- Cl$_4$MgTl$_2$ (#139): r2SCAN+rVV10 maximum Brillouin figure of merit n⁷p²/(ρv) 698.6 10⁻⁹ m² s/kg, mean refractive index change per unit pressure 24.77 10⁻³ per GPa, maximum acousto-optic figure of merit M$_2$ for longitudinal waves 38.3 10⁻¹⁵ s³/kg
- HgTi2Si2N5 (P3m1): r2SCAN+rVV10 formation enthalpy -1.37 eV atom⁻¹
- Bi$_2$Cs$_2$PbTe$_5$ (#166): r2SCAN+rVV10 atomic volume 39.3 Å³ per atom
- La$_2$O$_2$Te (lanthanum oxytelluride) (#164): DFT-r2SCAN formation enthalpy -3.20 eV atom⁻¹